Computed values

Formula & Symmetry & Case & Method & Remark & Result \\
\hline
MgZn4Se4Te & Imm2 & (010) surface, 4.1 Å film & DFT (PBEsol) & - & electron affinity 3.41 eV \\
W5MoAlNi & Pmm2 & - & revTPSS & doubtful: it includes the strain energy of another functional's geometry & energy of mixing from W5MoAl2 and W5MoNi2 in the P-4m2 structure 3.775 meV/atom \\
Nb3TiC2Sn2 & P3m1 & Al atom occupying a Sn lattice site (Al(Sn)) (next to 6 Nb and 6 Sn), sublattice concentration 1/8 & r2SCAN meta-GGA & - & density of states within about 0.4 eV of the Fermi level 0.506 states/eV per atom \\
Ga5AlAs2Sb4 & Pm & Sn atom occupying an Al lattice site (Sn(Al)), sublattice concentration 1/4 & HSE06 hybrid DFT & doubtful & substitution energy 1.17 eV \\
Cr3GaTiSe8 & R3m & neutral Ga self-interstitial (Ga(i)), simulation box of 26 atoms & PBEsol+DMFT & - & largest lasting moment of a d shell in the paramagnet 3.404 μB; largest instantaneous moment of a d shell 3.604 μB \\
Ge4Si3 & Cm & Al atom occupying a Ge lattice site (Al(Ge)) (site 6 of 8), sublattice concentration 1/24 & r2SCAN meta-GGA & - & lattice constant a 17.19 Å; lattice constant b 3.934 Å; lattice constant c 9.646 Å; mean distance from the doped site to its 4 nearest neighbours 2.441 Å; change in volume per atom 0.246 % \\
Pd2CuSn & P4/mmm & neutral Sn monovacancy (V(Sn)), 32-atom supercell, referenced to the pure elements & r2SCAN meta-GGA & - & defect formation energy 1.59 eV \\
(010)-oriented NaHgSe surface & C2/m & slab thickness = 8.0 Å & HSE12 & - & electron affinity 2.65 eV \\
LaCdGa2Al4 & P4/mmm & - & rSCAN & doubtful: it includes the strain energy of another functional's geometry & energy of formation -0.24 eV/atom \\
TiVMn2S8 & P-1 & - & HSE06 hybrid DFT & doubtful: it includes the strain energy of another functional's geometry & energy of mixing from TiMnS4 and VMnS4 in the C2/m structure -3.509 meV/atom \\
(010)-oriented BeCdSe2 surface & Pmc21 & slab thickness = 7.0 Å & DFT (PBEsol) & - & surface energy 0.41 J/m2 \\
ZnAl2SeTe3 & P1 & - & MACE-MPA-0 (machine-learned potential) & - & bulk modulus 35 GPa \\